At the DFT (r2SCAN) level, a pair made of a C-on-Si antisite and a Mg-on-Si substitution in 4H-silicon carbide (4H polytype, charge -2, C1 symmetry) shows a ⟨d(C–C)⟩ over 2 C neighbors of the defect C of 1.624 Å and a net μ_spin of 0 μB.